Within DFT-r2SCAN, GeSi7 [I-42m] (+3% biaxial strain in the (001) plane) is found to have a computed direct gap E_g,dir of 0.451 eV.
Fr2I6Mn [Fm-3m] was studied in MGGAC, where its net magnetization equals 0.33 μB/atom.
Within AM05, AlB2N4Sc [Pm] (remark: doubtful: it includes the strain energy of another functional's geometry) is found to have a mixing enthalpy with respect to Pm ScAl3N4 and Pm ScB3N4 of 105.4 meV per atom.
C2SeTeZr4 [P-6m2] was studied in DFT-PBEsol, where its bulk elastic modulus equals 157 GPa.
Within DFT (LDA), Hf4RhCu [P4/mmm] (on the lattice of Hf4RhAu) is found to have a N(E) within ~0.2 eV of E_F of 0.578 states/eV per atom.
CoP4Ru3Y2 [C222] (+2% biaxial strain in the (001) plane, other dimensions held) was studied in DFT-r2SCAN, where its N(E) within ~0.2 eV of E_F equals 0.520 states/eV per atom, its strain energy E_s equals 14.16 meV per atom and its average of the two in-plane principal stresses (tension taken as positive) equals 6.916 GPa.
Within DFT-PBEsol, GaPtSc [P-6m2] is found to have a computed energy band gap of 0.00 eV.
Cu2InSiSr2 [P4mm] was studied in DFT-PBEsol, where its electrical resistivity at 300 K equals 34.6 μΩ cm.
Within PBEsol+SOC, SrMgZnAl [F-43m] (at 1.5 GPa) is found to have a N(E) within ~0.2 eV of E_F of 0.332 states/eV per atom.
Within SevenNet-l3i5 (machine-learned potential), Al2AsO8P [Cmmm] is found to have an atomic volume of 8.8 Å³ per atom.
AlAs2In3Sb2 [P3m1] (at 4 GPa) was studied in HISS+SOC, where its computed direct gap E_g,dir equals 0.376 eV.
Within DFT-r2SCAN, CsIrS2 [P6_3/mmc] is found to have a static dielectric constant ε_0 of 10.6.